Compound  Space group  Method  Theoretical bandgap [eV]
radium silver oxide Ra2Ag2O5  Pna21  r2SCAN+U+rVV10  1.38
silver bismuth telluride Ag3BiTe3  R-3  HSE06  1.27